Computed values

r2SCAN molecular dynamics run on restructured amorphous Si3N4 with fluorine and NH, one impact of a neutral 35 eV Ar atom, normal incidence, aimed at a point 0.1 Å from the middle of the widest gap between the top atoms, trajectory passing 0.24 Å from H 1.7 Å below the top and 0.37 Å from N 2.5 Å below the top, slab at 0 K, at peak force on the projectile (remark: the slab is thin for this impact; one trajectory, not a mean; a learned potential made the glass) finished: signed depth of the projectile from the uppermost host atom (positive downward) = 1.25 angstrom
r2SCAN molecular dynamics run on Ru(0001) surface, bare before 15.9 O per nm² were added, one impact of a neutral 25 eV Ar atom, θi = 0°, b = 0.79 Å from O at +1.2 Å and 0.77 Å from Ru at 0 Å relative to the top, T_slab = 0 K, depth positive below the host's top atom and negative above (remark: one trajectory, not a mean) finished: depth z of the projectile 56.9 fs into the simulation = -2.17 angstrom, depth z of the projectile 71.9 fs into the simulation = -2.76 angstrom, depth z of the projectile 86.9 fs into the simulation = -3.39 angstrom, depth z of the projectile 101.7 fs into the simulation = -4.02 angstrom
r2SCAN molecular dynamics run on α-quartz SiO2(0001) with 9.7 geminal silanols per nm² plus 2.8 HF per nm², one impact of a neutral 25 eV Ar atom, incident along the normal, on a line that passes 1.49 Å from H 2.4 Å above the top and 1.65 Å from O 1.6 Å above the top, slab at 0 K, depths below the host's highest atom, negative above it (remark: one trajectory, not a mean) finished: depth z of the projectile 38.4 fs into the simulation = -1.25 angstrom, depth z of the projectile 39.9 fs into the simulation = -1.16 angstrom, depth z of the projectile 81.2 fs into the simulation = -0.40 angstrom, depth z of the projectile 158.7 fs into the simulation = -0.62 angstrom, depth z of the projectile 250.9 fs into the simulation = -1.77 angstrom, depth z of the projectile 304.8 fs into the simulation = -2.63 angstrom
r2SCAN molecular dynamics run on bare Si(100)-p(2×2) surface with asymmetric dimers, one impact of a neutral 25 eV Ne atom, normal incidence, aimed 0.1 Å from the topmost Si atom, impact parameters 0.10 Å to top-layer Si and 1.82 Å to Si lying 1.4 Å below the top, slab temperature 0 K, at maximum force on the projectile (remark: the slab is thin for this impact; one trajectory, not a mean) finished: signed depth of the projectile from the uppermost host atom (positive downward) = -0.98 angstrom
r2SCAN molecular dynamics run on bare W(100) surface, one impact of a neutral 25 eV He atom, incidence along the surface normal, impact parameter 1.45 Å with respect to first-layer W and 1.35 Å with respect to W at 1.5 Å depth, surface temperature 0 K, depth counted downward from the top host atom (remark: one trajectory, not a mean) finished: depth z of the projectile 12.1 fs into the simulation = 0.71 angstrom, depth z of the projectile 14.4 fs into the simulation = 1.33 angstrom, depth z of the projectile 25.6 fs into the simulation = 4.12 angstrom, depth z of the projectile 56.6 fs into the simulation = 4.40 angstrom, depth z of the projectile 134.8 fs into the simulation = 5.22 angstrom, depth z of the projectile 258.9 fs into the simulation = 5.07 angstrom